Computed values

Cs2NaYCl6 [Fm-3m], (100) surface, ending in half a plane of Cs2Cl2 over NaYCl4, from the bulk band edges by r²SCAN+rVV10 -> EA 0.87 eV
InPtSr [Pnma, No. 62], single nickel impurity atom by r2SCAN (remark: it replaces Pt; with a chemical potential of -1.48 eV for the replaced atom) -> solution enthalpy referenced to the pure solute element 0.43 eV
(101̄)-oriented V₃IrO₉ surface [C2/c, No. 15], top layer O, then O, from the bulk band edges by HSE06 -> ionization energy 7.59 eV
(110)-oriented bixbyite indium(III) oxide surface, top layer InO₂, then In₂O₂, from the bulk band edges by HSE06 -> EA 4.38 eV; vs lab value: In2O3 (Ia-3): electron affinity 4.5 eV
(111)-oriented IrNiTi₂ surface [Fm3̄m, No. 225], top layer Ni, then Ti and, on the other side, top layer Ti, then Ir by r2SCAN -> average surface energy 1.90 J/m², tensile surface stress averaged over both faces and all in-plane directions 2.3 N/m
(100)-oriented Zn₃Zr₃N surface [Fd3̄m, No. 227], top layer Zr, then 2 Zn and, on the other side, top layer 4 Zr, then Zr by r2SCAN -> average surface energy 1.99 J/m², tensile surface stress averaged over both faces and all in-plane directions 1.5 N/m
pentaniobium trisilicide [I4/mcm, No. 140], V_{Nb}[0], 4c site (0, 0, 0), under Nb-rich conditions by r2SCAN -> E_form 2.96 eV
NdCrS3 [Pnma], neutral S vacancy, site 4c at 0.48 0.25 0.11, S-rich by r2SCAN -> E_form 2.80 eV
CuAu-I ordered GaInAs₂, C_{As}–Sn_{In} complex, ordered mixed crystal by r2SCAN -> binding energy Eb (energy cost of separating the pair) for C_{As}[−] + Sn_{In}[+] → (C_{As}–Sn_{In})[0] 0.30 eV
germanium, Ga_{Ge}–Oᵢ complex by r2SCAN -> binding energy Eb (energy cost of separating the pair) for Ga_{Ge}[−] + Oᵢ[0] → (Ga_{Ge}–Oᵢ)[−] -0.02 eV
hafnia [Pca2₁, No. 29], Pd_{Hf} by HSE06 -> (2+/+) double donor level above the valence band 0.52 eV, (2+/+) double donor level below the conduction band 5.56 eV, (+/0) donor level above the valence band 0.75 eV, donor ionization energy (+/0) 5.33 eV, acceptor ionization energy (0/−) 1.91 eV, (0/−) acceptor level below the conduction band 4.18 eV
(312̄)-oriented V₄NiS₈ surface [C2/m, No. 12], top layer S, then S and 2 V, from the bulk band edges by r2SCAN -> EA 5.42 eV
(110)-oriented Fe₃Sr₂O₃Se₂ surface [Pbam, No. 55], top layer a half-occupied layer of Fe, then Se, from the bulk band edges by r2SCAN -> EA 3.32 eV
Mg₂SrN₂ [P3̄m1, No. 164], Li_{Sr} by r²SCAN with HSE06 band edges (remark: further charges may be stable) -> zero-phonon line for electron capture in charge state 0 2.60 eV
MnFeF5 [C2/c], (11-2) surface, ending in 2 F over F, from the bulk band edges by r²SCAN+U -> EA 5.34 eV
NiAs2O6 [P-31m], (10-12) surface, ending in O over As, from the bulk band edges by r²SCAN+U -> ionization energy 8.25 eV
Li2MgBr4 [Cmmm], Se on Br's site, site 4j at 0 0.26 0.5 by HSE06 -> (3+/+) transition level above the valence band 0.81 eV, (3+/+) transition level below the conduction band 4.99 eV, (+/0) donor level above the valence band 1.56 eV, donor ionization energy (+/0) 4.24 eV, acceptor ionization energy (0/−) 1.92 eV, (0/−) acceptor level below the conduction band 3.89 eV
(101)-oriented stannite InZn₂CuS₄ surface [I4̄2m, No. 121], top layer a half-occupied layer of Cu, then S by r2SCAN -> isotropic surface stress f (tensile positive) -0.3 N/m
CrNbB3 [Cmcm], random alloy by r2SCAN -> volume 9.2 A^3/atom
CaFe₀.₂₅Ni₀.₇₅Si₂O₆ [C2/c, No. 15], random-alloy phase by r²SCAN+U -> ΔH_mix 0.9 meV per atom, enthalpic interaction parameter 0.048 eV per shared site, calculated density 3.77 g/cm3, relative volume of mixing ΔV_mix/V_Vegard 0.0 %
potassium hexahydroxoplumbate(IV) [R3̄, No. 148], (112̄0) face, top layer a half-occupied layer of H, then O, a half-occupied layer of H and O by r2SCAN -> γ_surf 0.35 J/m²
GaAlP2 [I-42d], Mg on Ga's site, in the growth that favours it most by r²SCAN with HSE06 band edges -> E_form (EF at midgap) 0.56 eV
zinc-blende GeSi, In_{Ge}, under the most favorable growth conditions for the defect by r²SCAN with HSE06 band edges -> E_form at the VBM (q = 0) 1.50 eV, E_form at the VBM (q = -1) 1.65 eV
(101̄1)-oriented hcp dysprosium surface [P6₃/mmc, No. 194], top layer Dy, then Dy by r2SCAN -> γ_surf 1.04 J/m²